DFT results

[r2SCAN+D3(BJ)-ATM] Na2LiRhH6 (space group P-3m1): mean electronic relative permittivity = 3.061, long-wavelength refractive index (mean over directions) = 1.750, birefringence (extraordinary less ordinary index) = 0.023
[DFT (PBEsol)] La₄SeS₃Po₂ (space group Cm): mean electronic relative permittivity = 8.454, long-wavelength refractive index (mean over directions) = 2.908
[r2SCAN+D3(BJ)-ATM] YScO4 (space group Cm): mean electronic relative permittivity = 4.193, long-wavelength refractive index (mean over directions) = 2.048
[DFT (LDA)] double perovskite barium zinc tungstate: mean electronic relative permittivity = 4.998, long-wavelength refractive index (mean over directions) = 2.236, birefringence (extraordinary less ordinary index) = 0.000